Simulation summary

Within DFT-r2SCAN, Sc3Mg7 [C2/m] is found to have an interband contribution to ε2 at 0.5 eV of 77, an interband contribution to ε2 at 0.75 eV of 48, an interband contribution to ε2 at 1 eV of 32, an interband contribution to ε2 at 1.25 eV of 27, an interband contribution to ε2 at 1.5 eV of 23 and an interband contribution to ε2 at 2 eV of 18.
Within DFT-r2SCAN, TiGeSe [P4/nmm] is found to have an interband contribution to ε2 at 3 eV of 21 and an interband contribution to ε2 at 5 eV of 12.
Within DFT-r2SCAN, SrMgCuSi2 [I-4m2] is found to have an interband contribution to ε2 at 3 eV of 12 and an interband contribution to ε2 at 5 eV of 7.9.
Within DFT-r2SCAN, FeCoRh2 [I-4m2] is found to have an interband contribution to ε2 at 3 eV of 17 and an interband contribution to ε2 at 5 eV of 6.2.
Ti3Pd2Al2 [R-3m] was studied in DFT-r2SCAN, where its interband contribution to ε2 at 0.5 eV equals 57, its interband contribution to ε2 at 0.75 eV equals 51, its interband contribution to ε2 at 1 eV equals 33, its interband contribution to ε2 at 1.25 eV equals 29, its interband contribution to ε2 at 1.5 eV equals 25 and its interband contribution to ε2 at 2 eV equals 20.
Within DFT-r2SCAN, Ba4PdAg3 [Pmm2] is found to have an interband contribution to ε2 at 0.5 eV of 24, an interband contribution to ε2 at 0.75 eV of 17, an interband contribution to ε2 at 1 eV of 18, an interband contribution to ε2 at 1.25 eV of 17, an interband contribution to ε2 at 1.5 eV of 16 and an interband contribution to ε2 at 2 eV of 10.
Within r²SCAN+rVV10, Hg3CdH4 [Immm] is found to have an interband contribution to ε2 at 3 eV of 4.4 and an interband contribution to ε2 at 5 eV of 2.9.
Within DFT-r2SCAN, In6GaSn [P-1] is found to have an interband contribution to ε2 at 3 eV of 6.2 and an interband contribution to ε2 at 5 eV of 1.2.
CrPt6Al [P4/mmm] was studied in DFT-r2SCAN, where its interband contribution to ε2 at 0.5 eV equals 63, its interband contribution to ε2 at 0.75 eV equals 50, its interband contribution to ε2 at 1 eV equals 40, its interband contribution to ε2 at 1.25 eV equals 36, its interband contribution to ε2 at 1.5 eV equals 30 and its interband contribution to ε2 at 2 eV equals 29.
Ag3Al4 [Imm2] was studied in DFT-r2SCAN, where its interband contribution to ε2 at 0.5 eV equals 142, its interband contribution to ε2 at 0.75 eV equals 80, its interband contribution to ε2 at 1 eV equals 54, its interband contribution to ε2 at 1.25 eV equals 34, its interband contribution to ε2 at 1.5 eV equals 22 and its interband contribution to ε2 at 2 eV equals 24.
CaAuSi [C2/m] was studied in DFT-r2SCAN, where its interband contribution to ε2 at 3 eV equals 13 and its interband contribution to ε2 at 5 eV equals 6.4.
Within DFT-r2SCAN, ScCrRu4Ga2 [P4/mmm] is found to have an interband contribution to ε2 at 0.5 eV of 25, an interband contribution to ε2 at 0.75 eV of 28, an interband contribution to ε2 at 1 eV of 29, an interband contribution to ε2 at 1.25 eV of 47, an interband contribution to ε2 at 1.5 eV of 38 and an interband contribution to ε2 at 2 eV of 28.